Simulation summary

We ran CCSD(T)//ωB97X-D3(BJ) on gaseous AsHPh (name: hydrido(phenyl)arsenic) (remark: not checked against measurements) and found that its vertical IP is 7.68 eV, its adiabatic ionization potential is 7.62 eV, its vertical electron affinity is 1.38 eV, its EA (adiabatic) is 1.45 eV and its VDE of the anion is 1.43 eV.